With r²SCAN, we obtain for the neutral aluminum vacancy (site 3 of 4) in ordered Ga$_{0.5}$Al$_{0.5}$As$_{0.125}$Sb$_{0.875}$ (space group P1) (32 atoms/cell) a mean radial displacement of the defect's first coordination shell (positive outward) of -0.273 Å and a displacement d$_{max}$ of the most displaced host atom of 0.353 Å.
Calculations on the neutral oxygen vacancy (3-fold site) in grattarolaite (Fe$_{3}$PO$_{7}$) (space group R3m) (33 atoms/cell) with r²SCAN (remark: not the ground state) yield a mean radial displacement of the defect's first coordination shell (positive outward) of 0.101 Å and a displacement d$_{max}$ of the most displaced host atom of 0.688 Å.
With r²SCAN, we obtain for the neutral iodine vacancy (4-fold site) in Ba$_{4}$BiI$_{5}$ (space group Immm) (30 atoms/cell) a mean radial displacement of the defect's first coordination shell (positive outward) of -0.016 Å and a displacement d$_{max}$ of the most displaced host atom of 0.035 Å.
Calculations on a neutral hafnium antisite on the nickel site in Hf$_{2}$RhNiCu$_{2}$Al$_{2}$ (space group P$\bar{4}$m2) (32 atoms/cell) with r²SCAN yield a mean radial displacement of the defect's first coordination shell (positive outward) of 0.117 Å and a displacement d$_{max}$ of the most displaced host atom of 0.143 Å.
With r²SCAN, we obtain for the neutral sodium vacancy in NaCrSe$_{2}$ (space group P$\bar{3}$m1) (36 atoms/cell) a mean radial displacement of the defect's first coordination shell (positive outward) of 0.003 Å and a displacement d$_{max}$ of the most displaced host atom of 0.087 Å.
With r²SCAN, we obtain for a neutral Cr-on-Pt antisite in CrPt2 (space group Fmmm) (36-atom cell) a mean radial displacement of the defect's first coordination shell (positive outward) of -0.014 Å and a displacement d$_{max}$ of the most displaced host atom of 0.046 Å.
With r²SCAN, we obtain for the neutral oxygen vacancy (5-fold site) in BaO$_{2}$F (space group R3m) (32 atoms/cell) a mean radial displacement of the defect's first coordination shell (positive outward) of -1.613 Å and a displacement d$_{max}$ of the most displaced host atom of 1.613 Å.
Calculations on the neutral scandium vacancy in ScFe$_{4}$Ga (space group F$\bar{4}$3m) (24 atoms/cell) with r²SCAN yield a mean radial displacement of the defect's first coordination shell (positive outward) of -0.025 Å and a displacement d$_{max}$ of the most displaced host atom of 0.072 Å.
Calculations on a neutral germanium antisite on the zirconium site (site 1 of 2) in Zr$_{2}$TiGeO$_{8}$ (space group P1) (36 atoms/cell) with HSE06 yield a mean radial displacement of the defect's first coordination shell (positive outward) of -0.138 Å and a displacement d$_{max}$ of the most displaced host atom of 0.229 Å.
Calculations on a neutral zinc antisite on the cadmium site (next to 4 Se) in ordered Cd$_{0.5}$Zn$_{0.5}$S$_{0.5}$Se$_{0.5}$ (space group P3m1) (48 atoms/cell) with HSE06 yield a mean radial displacement of the defect's first coordination shell (positive outward) of -0.146 Å and a displacement d$_{max}$ of the most displaced host atom of 0.177 Å.
Calculations on the neutral molybdenum vacancy (site 2 of 2) in Mo$_{2}$Rh$_{5}$Co (space group Amm2) (32 atoms/cell) with r²SCAN yield a mean radial displacement of the defect's first coordination shell (positive outward) of -0.005 Å and a displacement d$_{max}$ of the most displaced host atom of 0.046 Å.
With r²SCAN, we obtain for the neutral vanadium vacancy in VCo$_{4}$Al$_{5}$ (space group P4/mmm) (40 atoms/cell) a mean radial displacement of the defect's first coordination shell (positive outward) of -0.037 Å and a displacement d$_{max}$ of the most displaced host atom of 0.057 Å.